Task: estimate the DFT-HSE06 result for orthorhombic PbAuCsTe₂ in Cmme (remark: without LO-TO splitting).
Answer: top zone-centre optical mode 190 cm-1

Q: What does r²SCAN+D4 give for monoclinic Bi₂Mg₂S₄BrCl in Cm (remark: without LO-TO splitting)?
A: The top zone-centre optical mode is 344 cm-1.